With M08-SO, we obtain for TiCdLiNaO$_4$ in I$\bar{4}$ a computed bandgap of 6.9 eV.